Computed values

Au substituting for Zn (site 2 of 2) in Zn2HfSnO6 [R3] (12.5% Au) was studied in DFT-PBEsol (remark: doubtful), where its net spin moment of the cell equals 1 μB and its largest spin moment on one atom equals 0.460 μB.
A neutral K vacancy in K2PdCl4 [P4/mmm] (28-atom cell) was studied in WC, where its net spin moment of the cell equals 0.999 μB and its largest spin moment on one atom equals 0.127 μB.
A boron dopant on a silicon site in Mg2SnSiO6 [R3, No. 146] (1/4 substitution) was studied in DFT-PBE, where its net spin moment of the cell equals 1 μB and its largest spin moment on one atom equals 0.206 μB.
A magnesium dopant on an aluminum site in GaAlN2 [P3m1, No. 156] (1/9 substitution) was studied in DFT-PBEsol (remark: doubtful: the moment doesn't fit the electron count, so bands are partly filled on this k-mesh), where its net spin moment of the cell equals 0.600 μB and its largest spin moment on one atom equals 0.045 μB.
Within DFT-PBE, a neutral vacant strontium site in cubic perovskite STO (35-atom supercell) (remark: doubtful) is found to have a net spin moment of the cell of 1.993 μB.
A bromine dopant on a sulfur site in HfSSe [P3m1, No. 156] (1/9 substitution) was studied in DFT-r2SCAN (remark: doubtful), where its net spin moment of the cell equals 0.005 μB and its largest spin moment on one atom equals 0.000 μB.
Within DFT-PBEsol, Cl substituting for Se (6-fold site) in Gd4TiO4Se4 [C2/m] (12.5% Cl) (remark: doubtful) is found to have a net spin moment of the cell of 55.67 μB and a largest spin moment on one atom of 6.764 μB.
Within DFT-PBEsol, an arsenic dopant on a selenium site (next to 1 Hg and 3 Mg) in MgHgSe2 [R3m, No. 160] (with 25% arsenic) (remark: doubtful) is found to have a net spin moment of the cell of 0.030 μB and a largest spin moment on one atom of 0.012 μB.
A neutral vacant arsenic site in Al2PAs [R3m, No. 160] (52-atom supercell under +1.2% (0001) biaxial strain ({111} of the parent cubic lattice)) was studied in DFT-PBEsol, where its net spin moment of the cell equals 1 μB and its largest spin moment on one atom equals 0.106 μB.
A niobium dopant on a titanium site (site 3 of 3) in TiSiC2 [P3m1, No. 156] (1/9 substitution) was studied in DFT-PBEsol (remark: doubtful: the moment doesn't fit the electron count, so bands are partly filled on this k-mesh), where its net spin moment of the cell equals 0.606 μB and its largest spin moment on one atom equals 0.069 μB.
An antimony dopant on a tellurium site (site 4 of 4) in Cd3HgTe4 [R3m, No. 160] (1/16 substitution) was studied in AM05 (remark: doubtful), where its net spin moment of the cell equals 0.449 μB and its largest spin moment on one atom equals 0.121 μB.
Within DFT-PBEsol, a neutral N vacancy (next to 1 Si) in Mg4SnSi3N8 [P-4] (32-atom cell) is found to have a net spin moment of the cell of 0.999 μB and a largest spin moment on one atom of 0.151 μB.
Cl substituting for S (site 2 of 2) in Cd5S2SeTe2 [Cm] (1 in 6) was studied in DFT-r2SCAN (remark: doubtful: the moment doesn't fit the electron count, so bands are partly filled on this k-mesh), where its net spin moment of the cell equals 0.559 μB and its largest spin moment on one atom equals 0.029 μB.
A copper dopant on a hafnium site (site 1 of 2) in Hf3ZrO8 [I-42m, No. 121] (1/6 substitution) was studied in LDA+U, where its net spin moment of the cell equals 1 μB and its largest spin moment on one atom equals 0.352 μB.
N substituting for O (site 1 of 3) in Si2CO6 [C2] (4.17% N) was studied in DFT (LDA), where its net spin moment of the cell equals 1 μB and its largest spin moment on one atom equals 0.513 μB.
Within DFT-HSE06, a germanium dopant on an indium site (next to 1 As and 3 P) in In2PAs [P3m1, No. 156] (with 5.56% germanium) (remark: doubtful) is found to have a net spin moment of the cell of 1 μB.